Computed values

Br2 Cl2 Cs2 Pt1 (Pmm2), neutral platinum antisite on the bromine site, relative to the pure elements, supercell of 28 atoms by HSE → defect formation energy 4.7 eV
Y3ScBiTe3 (Amm2) by r²SCAN → density 6.484 g/cm³, mean distance to the nearest neighbour 3.038 Å, lattice constant a 4.336 Å, lattice constant b 12.30 Å, lattice constant c 8.676 Å, mean distance from Sc to its 6 nearest neighbours 3.012 Å
delafossite AgInO$_{2}$, Cr incorporated on the Ag sublattice (Cr$_{\mathrm{Ag}}$), 7.69% Cr-doped by GGA-PBEsol (remark: doubtful: the moment doesn't fit the electron count, so bands are partly filled on this k-mesh) → net spin moment of the cell 4.75 μB, largest spin moment on one atom 3.209 μB
monoclinic CoPtSe$_{4}$ (C2/m), sheet, N = 2 layers by r²SCAN+rVV10 → mean distance to the nearest neighbour 2.391 Å, height between the outermost atoms 7.732 Å, mean spacing of the layers 5.084 Å